{"compound": "Ba(PF6)F", "space_group": "P-1, no. 2", "method": "r2SCAN", "vibrational free energy (50 K) [meV/atom]": 67, "vibrational free energy (100 K) [meV/atom]": 64, "vibrational free energy (200 K) [meV/atom]": 50, "vibrational free energy (298 K) [meV/atom]": 30, "vibrational free energy (600 K) [meV/atom]": -69, "vibrational free energy (1000 K) [meV/atom]": -255}
{"compound": "LaIrF7", "space_group": "P2_1/c, no. 14", "method": "r2SCAN", "vibrational free energy (50 K) [meV/atom]": 49, "vibrational free energy (100 K) [meV/atom]": 46, "vibrational free energy (200 K) [meV/atom]": 32, "vibrational free energy (298 K) [meV/atom]": 8, "vibrational free energy (600 K) [meV/atom]": -104, "vibrational free energy (1000 K) [meV/atom]": -310}
{"compound": "antifluorite dirhodium phosphide", "method": "r2SCAN", "vibrational free energy (50 K) [meV/atom]": 42, "vibrational free energy (100 K) [meV/atom]": 40, "vibrational free energy (200 K) [meV/atom]": 28, "vibrational free energy (298 K) [meV/atom]": 5, "vibrational free energy (600 K) [meV/atom]": -105, "vibrational free energy (1000 K) [meV/atom]": -310}
{"compound": "PdF2-type cobalt(II) fluoride", "method": "r²SCAN+U", "vibrational free energy (50 K) [meV/atom]": 50, "vibrational free energy (100 K) [meV/atom]": 49, "vibrational free energy (200 K) [meV/atom]": 38, "vibrational free energy (298 K) [meV/atom]": 18, "vibrational free energy (600 K) [meV/atom]": -81, "vibrational free energy (1000 K) [meV/atom]": -271}
{"compound": "K4CoO4", "space_group": "P4_2/nmc, no. 137", "method": "r²SCAN+U", "vibrational free energy (50 K) [meV/atom]": 44, "vibrational free energy (100 K) [meV/atom]": 41, "vibrational free energy (200 K) [meV/atom]": 25, "vibrational free energy (298 K) [meV/atom]": -1, "vibrational free energy (600 K) [meV/atom]": -119, "vibrational free energy (1000 K) [meV/atom]": -334}
{"compound": "cubic zinc peroxide", "method": "r2SCAN", "vibrational free energy (50 K) [meV/atom]": 67, "vibrational free energy (100 K) [meV/atom]": 65, "vibrational free energy (200 K) [meV/atom]": 57, "vibrational free energy (298 K) [meV/atom]": 41, "vibrational free energy (600 K) [meV/atom]": -44, "vibrational free energy (1000 K) [meV/atom]": -213}
{"compound": "copper niobate", "space_group": "C2, no. 5", "method": "r2SCAN", "vibrational free energy (50 K) [meV/atom]": 67, "vibrational free energy (100 K) [meV/atom]": 65, "vibrational free energy (200 K) [meV/atom]": 57, "vibrational free energy (298 K) [meV/atom]": 42, "vibrational free energy (600 K) [meV/atom]": -43, "vibrational free energy (1000 K) [meV/atom]": -210}
{"compound": "LiCa4B3N6", "space_group": "Im-3m", "method": "r2SCAN", "vibrational free energy (50 K) [meV/atom]": 87, "vibrational free energy (100 K) [meV/atom]": 86, "vibrational free energy (200 K) [meV/atom]": 78, "vibrational free energy (298 K) [meV/atom]": 63, "vibrational free energy (600 K) [meV/atom]": -17, "vibrational free energy (1000 K) [meV/atom]": -175}
{"compound": "Mg2ZnF6", "space_group": "Pnnm, no. 58", "method": "r2SCAN", "vibrational free energy (50 K) [meV/atom]": 56, "vibrational free energy (100 K) [meV/atom]": 55, "vibrational free energy (200 K) [meV/atom]": 46, "vibrational free energy (298 K) [meV/atom]": 28, "vibrational free energy (600 K) [meV/atom]": -63, "vibrational free energy (1000 K) [meV/atom]": -242}
{"compound": "CsSi(P2O7)F", "space_group": "P21", "method": "r2SCAN", "vibrational free energy (50 K) [meV/atom]": 95, "vibrational free energy (100 K) [meV/atom]": 93, "vibrational free energy (200 K) [meV/atom]": 85, "vibrational free energy (298 K) [meV/atom]": 70, "vibrational free energy (600 K) [meV/atom]": -4, "vibrational free energy (1000 K) [meV/atom]": -154}
{"compound": "Ca11(CN2)2N6", "space_group": "P4_2/mnm, no. 136", "method": "r2SCAN", "vibrational free energy (50 K) [meV/atom]": 67, "vibrational free energy (100 K) [meV/atom]": 65, "vibrational free energy (200 K) [meV/atom]": 55, "vibrational free energy (298 K) [meV/atom]": 36, "vibrational free energy (600 K) [meV/atom]": -58, "vibrational free energy (1000 K) [meV/atom]": -237}
{"compound": "KSbS2", "space_group": "C2/c, no. 15", "method": "r²SCAN+rVV10", "vibrational free energy (50 K) [meV/atom]": 29, "vibrational free energy (100 K) [meV/atom]": 24, "vibrational free energy (200 K) [meV/atom]": 1, "vibrational free energy (298 K) [meV/atom]": -32, "vibrational free energy (600 K) [meV/atom]": -176, "vibrational free energy (1000 K) [meV/atom]": -427}